## Ti4CN3 (space group Pm-3m)
r²SCAN results
colour CIELAB (L*): 65
colour CIELAB (a*): 21
colour CIELAB (b*): 14
colour CIELAB (C*): 25